Task: estimate the PBEsol+D3 result for the (11-20) surface of wurtzite GaSb (space group P63mc) (4.3 Å film).
Answer: E_vac − E_CBM 3.68 eV
As measured, GaSb (zinc blende, F-43m) has an electron affinity of 4.06 eV.

Task: estimate the PBE result for the (10-10) facet of TaW2 (space group P-3m1) (3.9 Å thick layer).
Answer: density of states N(E) averaged over approximately E_F ± 0.2 eV 1.202 states/eV per atom

Task: estimate the PET-MAD-S 1.6 (machine-learned potential) result for the (100) surface of Hf3Ti2N5 (space group C2/m) (9.1 Å film).
Answer: surface energy γ 2.79 J/m²

Q: What does WC give for In2SbAs (space group P-4m2) (remark: doubtful: it includes the strain energy of another functional's geometry)?
A: The energy relative to the composition-weighted average of InAs and InSb in their F-43m forms is 21.21 meV per atom.